orthorhombic HfTiS₂ (No. 44) by LAK (remark: doubtful: it includes the strain energy of another functional's geometry) => energy relative to the composition-weighted average of TiS and HfS in their P6̄m2 forms 7.404 meV per atom